Simulation summary

- RbKSb2O4 (space group C2): r2SCAN electron density of states mass 0.84 m_e, effective density of conduction states at 300 K 1.9e+19 per cm³, distance to the next conduction band 1.55 eV, hole mass 2.6 m_e, hole density of states mass 5.8 m_e, effective density of valence states at 300 K 3.5e+20 per cm³
- Sn$_3$Ir$_2$Zr$_3$ (space group No. 189): r2SCAN computed band gap with spin-orbit coupling 0.00 eV
- Ru$_2$ScSi$_2$ (space group No. 57): r2SCAN mean Bader charge (Sc) 1.61 e, mean Bader charge (Ru) -1.00 e, mean Bader charge (Si) 0.19 e
- MgHo$_2$Ge$_2$ (space group No. 127): r2SCAN permittivity at 633 nm (ε1) 12, permittivity at 633 nm (ε2) 18
- BaNiSn3 (space group I4mm): r2SCAN formation energy -0.49 eV/atom
- Ga$_4$IrRu$_2$ (space group No. 139): r2SCAN colour CIELAB (L*) 82, colour CIELAB (a*) -4, colour CIELAB (b*) 3, colour CIELAB (C*) 5
- MgCoP4O12 (space group C2/c): r2SCAN+U bulk modulus 69 GPa
- SrCa6Mg5 (space group Cmmm): r2SCAN interband ε2 (0.5 eV) 92, interband ε2 (0.75 eV) 42, interband ε2 (1 eV) 25, interband ε2 (1.25 eV) 14, interband ε2 (1.5 eV) 8.3, interband ε2 (2 eV) 6.3
- Ga$_4$Mg$_2$La (space group No. 71): r2SCAN plasma frequency 4.07 eV, rms Fermi velocity 5.82 ×10⁵ m/s, resistivity times mean free path 18.9 ×10⁻¹⁶ Ω m², lowest plasma frequency 2.43 eV, highest plasma frequency 4.90 eV, resistivity times mean free path along best axis 13.4 ×10⁻¹⁶ Ω m²
- Sc$_4$Sb$_2$O (space group No. 139): r2SCAN electrons per atom (filled shells, O 2p) 4.9, band centre from the Fermi level (filled shells, O 2p) -6.66 eV
- SnLiAs (space group No. 166): HSE06 computed band gap with spin-orbit coupling 0.00 eV
- CaGeO3 wollastonite (space group P-1): r2SCAN mean Bader basin volume (Ca) 12.3 Å³, mean Bader basin volume (Ge) 8.3 Å³, mean Bader basin volume (O) 17.2 Å³
- LuCu4Al8 (space group I4/mmm): r2SCAN interband ε2 (3 eV) 21, interband ε2 (5 eV) 6.3
- Y$_4$AsTe$_2$S (space group No. 10): r2SCAN+rVV10 field gradient Vzz (As) 0.67 ×10²¹ V/m², field gradient's asymmetry (As) 0.77, quadrupole coupling size (As) 5.01 MHz, highest NQR line (As) 2.74 MHz, field gradient Vzz (S) 0.49 ×10²¹ V/m², field gradient's asymmetry (S) 0.53
- MnTlGe$_2$Br$_8$ (space group No. 2): r2SCAN+U+rVV10 electron mass (at 3° from a) 2.5 m_e, electron mass (at 15° from [011]) 10 m_e, electron mass (at 15° from [01−1]) 21 m_e
- K7AuH5 (space group Cmcm): r2SCAN+rVV10 nearest neighbours (K–H) 2.71 Å, nearest neighbours (K–Au) 3.28 Å